First-principles data

At the r²SCAN level, an ordered alloy with Ti on 1 of 16 W sites in W (Im-3m) (neutral W15Ti cell of symmetry Pm-3m) shows an average lattice constant a (per host unit cell) of 3.164 angstrom. At the HSE level, the Cu_i defect in lead(II) zirconate (Pbam, orthorhombic) shows a r_min(Cu–O), charge state q = +3 of 1.82 angstrom, a r_min(Cu–O), charge state q = +2 of 1.95 angstrom, a r_min(Cu–O), charge state q = +1 of 1.93 angstrom and a r_min(Cu–O), charge state q = -1 of 2.06 angstrom. According to RPBE on rescaled r2SCAN geometries, Ar bound to the Si vacancy in pentatitanium trisilicide (P6_3/mcm, hexagonal) (remark: not checked against measurements) has a common logarithm of the vacancy content per matrix atom that puts half of the Ar in Ar–vacancy complexes at 100 °C of -13.3, a common logarithm of the vacancy content per matrix atom that puts half of the Ar in Ar–vacancy complexes at 400 °C of -8.1 and a common logarithm of the vacancy content per matrix atom that puts half of the Ar in Ar–vacancy complexes at 800 °C of -5.6. According to BEEF-vdW on rescaled rev-vdW-DF2 geometries, H diffusion toward the bulk at the Pd(111) surface (the most weakly bound atom of an adsorbed layer of 15.1 H atoms/nm² (9 per cell), with the others left on the surface, from its most stable site up to 2.15 Å deep to that 2.15 to 4.3 Å deep) (remark: not checked against measurements) has an overall energy barrier without zero-point correction of 0.13 eV.